Simulation summary

DFT (r2SCAN) gives a Ga atom (bonded to 4 O; 3.05 Å from the defect) at an O vacancy (charge +2; the missing O was bonded to 3 Ga; nearest metals Ga at 2.1 Å, Ga at 2.1 Å, Ga at 2.2 Å, Ga at 3.1 Å and Ga at 3.1 Å) in Ga2O3 in the amorphous state (remark: not checked against measurements; a learned potential made the glass; without the cell's charged background, about 0.2 eV higher per unit of positive charge; with the core hole its sign may differ) an initial-state ΔBE(Ga 1s) vs. the Ga mean in the defect-free film of -0.03 eV and an initial-state Ga 1s core-level binding energy shift relative to the same atom in the defect-free structure of 0.12 eV.